gas-phase reaction BH2(iBu) → BH + isobutane; ωB97M-V//PBE0-D3(BJ) (remark: not checked against measurements); ΔH‡_298K for a single step: 391.7 kJ/mol; Gibbs free energy of activation at 298 K and 1 bar (one step): 391 kJ/mol; Gibbs free energy of activation at 500 K and 1 bar (one step): 392 kJ/mol; Gibbs free energy of activation at 700 K and 1 bar (one step): 392 kJ/mol